Computed values

monoclinic PoTeSe4 in C2 by HSE06+D3(BJ) → computed band gap 1.0 eV
tetragonal CdCaSi2N4 in I-4 by r2SCAN → energy of formation -1.1 eV/atom